DFT results

## methylated amorphous SiO2 (a model of SiOCH), with 2.8 Si-CH3 and 1.4 OH per nm², HfCl4 adsorbed on a full inhibitor layer of (dimethylamino)trimethylsilane (bound by SiMe3(NMe2) + H* → SiC3H9* + C2H7N; 0.7 per nm²), 1.45 nm² cell
transition-state theory on ωB97M-V//r2SCAN+rVV10 results
remark: not checked against measurements; one patch of a glass that a learned potential made; the slab may have a lower form; with estimated vibrations
base-10 logarithm of the rate constant for desorption of the intact molecule in s⁻¹ at 150 °C: 11.9
base-10 logarithm of the rate constant for desorption of the intact molecule in s⁻¹ at 250 °C: 12.8